When rhombohedral Mg2CoWO6 in R3, rhombohedral is calculated with hybrid DFT (HSE06), the computed direct gap E_g^dir is 3.55 eV and the computed energy gap including spin-orbit interaction is 3.45 eV. When monoclinic Rb3Y2PaS6 in C2/m, monoclinic is calculated with r2SCAN+rVV10, the largest local spin moment inside an integration sphere is 1.05 μB. We ran hybrid DFT (HSE06) on monoclinic VS2Br2 in C2/m, monoclinic and found that its computed band-gap energy is 2.6 eV. When trigonal Mn2C in P-31m, trigonal is calculated with DFT (r2SCAN), the d_NN(Mn–C) is 1.98 Å. We ran r2SCAN+rVV10 on triclinic C4H6N4O3S2 in P-1, triclinic and found that its effective hole mass at 17 degrees from the direction perpendicular to the a–c plane is 5.9 mₑ, its effective mass of holes at 12° to the a-axis is 20 mₑ and its effective hole mass along a direction tilted 5° from the normal to the a–b plane is 45 mₑ. When orthorhombic La5AuSe4 in Immm, orthorhombic is calculated with r2SCAN+rVV10, the g(E_F) is 0.66 per eV per atom. We ran DFT (r2SCAN) on ScCoRhGa in F-43m and found that its magnetic moment per atom is 0.0 μ_B/atom. When orthorhombic CaZnSn in Pnma, orthorhombic is calculated with DFT (r2SCAN), the absolute value of the nuclear quadrupole coupling constant of zinc is 8.69 MHz, the highest nuclear quadrupole resonance frequency of zinc is 2.59 MHz, the zz component of the Sn electric-field-gradient tensor in its principal axis system is -4.80 ×10²¹ V/m² and the (V_xx − V_yy)/V_zz at the Sn site is 0.82.